| Formula | Symmetry | Method | Heat of formation [eV/atom] |
|---|---|---|---|
| AlLiH2 | Cmcm | hybrid DFT (HSE06) | -0.09 |